Simulation summary

GeSb2Se2Te2 [R-3m], biaxially strained by +3% in the (0001) plane by PET-OMat-S (machine-learned potential) → energy relative to the unstrained structure 9.813 meV atom⁻¹, mean in-plane stress σ∥ (positive = tensile) 1.712 GPa
Cd5SeTe4 [R3m], biaxially strained by -0.8% in the (0001) plane by PBEsol → energy relative to the unstrained structure 1.172 meV atom⁻¹, mean in-plane stress σ∥ (positive = tensile) -0.601 GPa
TaNb2WRu2 [P4mm], biaxially strained by +0.75% in the (110) plane by SevenNet-l3i5 (machine-learned potential) → energy relative to the unstrained structure 1.353 meV atom⁻¹, mean in-plane stress σ∥ (positive = tensile) 1.706 GPa
karrooite (MgTi2O5) [Cmcm], biaxially strained by +2% in the (001) plane by SevenNet-l3i5 (machine-learned potential) → energy relative to the unstrained structure 9.563 meV atom⁻¹, mean in-plane stress σ∥ (positive = tensile) 6.390 GPa
Sn3Si5 [R3m], +0.8% biaxial strain in the (0001) plane by MACE-MPA-0 (machine-learned potential) → energy relative to the unstrained structure 1.280 meV atom⁻¹, mean in-plane stress σ∥ (positive = tensile) 0.983 GPa
KAlRu2O6 [Imm2], +0.5% biaxial strain in the (001) plane by MACE-MPA-0 (machine-learned potential) → energy relative to the unstrained structure 0.428 meV atom⁻¹, mean in-plane stress σ∥ (positive = tensile) 1.236 GPa
Ge2BiSbTeSe4 [Cm], -3.6% equibiaxial strain in (100), other strain components zero by PET-OMat-S (machine-learned potential) → energy relative to the unstrained structure 22.43 meV atom⁻¹, mean in-plane stress σ∥ (positive = tensile) -3.810 GPa
Cd2SSe [P-4m2], shear strain of +2.4% between the [100] and [001] directions by PBEsol → energy relative to the unstrained structure 1.134 meV atom⁻¹, shearing stress 0.577 GPa
InGaAlP3 [P3m1], +2% equibiaxial strain in (0001), other strain components zero by AM05 → energy relative to the unstrained structure 9.540 meV atom⁻¹, mean in-plane stress σ∥ (positive = tensile) 3.389 GPa
Fe4CoPt5 [P4/mmm], -0.75% uniaxial strain along [100] by PET-OMat-S (machine-learned potential) → energy relative to the unstrained structure 0.961 meV atom⁻¹, axial stress under uniaxial loading (tensile positive) -3.251 GPa
WMoN3F3 [Cm], -1.2% biaxial strain in the (100) plane by PET-OMat-S (machine-learned potential) → energy relative to the unstrained structure 3.098 meV atom⁻¹, mean in-plane stress σ∥ (positive = tensile) -2.764 GPa
AgCuBr2 [P3m1], biaxially strained by +1% in the (0001) plane by PET-OMat-S (machine-learned potential) → energy relative to the unstrained structure 0.637 meV atom⁻¹, mean in-plane stress σ∥ (positive = tensile) 0.381 GPa